Formula, Space group, Case, Functional, Remark, Result
"slab of AlN(0001) passivated with NH2 on ¾ of its uppermost Al atoms and NH3 on the remaining ¼, at an added HF coverage of 4.0 per nm²", -, surface area of 1.00 nm² per cell, r2SCAN+rVV10, the polar slab has an unscreened field, "pre-modification mean Bader charge, lifted surface N bonded to 1 added H -1.49 e; mean Bader charge after the modification, lifted surface N bonded to 1 H of the added atoms -1.13 e"
"a free-standing (100) film of 7 cation layers cut from cubic (fluorite, Fm-3m) CeO2", -, bare, r2SCAN on r2SCAN+rVV10 geometries, not checked against measurements, "surface energy (mean of both faces) 1.7 J/m^2; energy relative to the bulk cubic (fluorite, Fm-3m) phase 440.7 meV per cation; absolute value of the vacuum-level discontinuity across the film 0.00 eV"
reaction Ir(cod)Cp(g) + 35/4 CH3OH(g) → Ir(s) + 35/4 CO(g) + 13 CH4(g), -, "cod: 1,5-cyclooctadiene", ωB97M-V with measured sublimation enthalpies, this method missed its lab check, reaction enthalpy at 298 K -3.87 eV
complexation reaction [MoOF3(OH)(H2O)] + HF ⇌ [MoOF4(H2O)] + H2O in aqueous medium, -, -, DLPNO-CCSD(T)/CBS//B3LYP-D4 plus ωB97M-V/SMD solvation with no outer waters, "not checked against measurements, and ωB97M-V/SMD's mean absolute error on binding constants is 8.1 log units", log K at 25 °C 0.6
non-crystalline InGaZnO4 formed by cooling at 270 kelvin per picosecond, -, "In atom (bonded to 6 O at 2.06 to 2.38 Å), melt-quench model no. 1, without defects", HSE06 on r2SCAN geometries, "such values missed their lab check, which had only other elements; a learned potential made the glass", ¹¹⁵In NMR quadrupolar coupling parameter C_Q -199 MHz
surface decomposition of MoOCl3* to MoCl3* + O* on the Si termination of Mo3Si(110), -, -, harmonic transition-state theory on RPBE//rev-vdW-DF2, "the barrier may be too low, as DFT didn't follow the whole path", log10(k_f/s⁻¹) at 200 °C 9.2; log10(k_f/s⁻¹) at 300 °C 10.0; log10(k_f/s⁻¹) at 400 °C 10.5; base-10 logarithm of the per-site reverse rate constant in s⁻¹ at 300 °C and unit coverages 6.5; log₁₀ of the surface reaction probability per collision from the gas phase at 300 °C -0.3
lone Au atom on free-standing graphene with a triangular tetravacancy (central C and its three neighbours missing) singly H-terminated at its 6 rim sites, -, -, HSE06+rVV10 on r2SCAN+rVV10 geometries, "not checked against measurements; the highest hop lies on one face, not in the crossing", through-sheet diffusion barrier from where the atom lands 1.39 eV
quartz (SiO2), P3221, niobium incorporated on the silicon sublattice (Nb_Si), DD-RSH-CAM, -, minimum Nb–O interatomic distance in charge state +1 1.80 Å; magnitude of the Nb displacement from its lattice site for defect charge +1 0.10 Å; minimum Nb–O interatomic distance in charge state 0 1.87 Å; magnitude of the Nb displacement from its lattice site for defect charge 0 0.13 Å; minimum Nb–O interatomic distance in charge state -2 1.81 Å; magnitude of the Nb displacement from its lattice site for defect charge -2 0.70 Å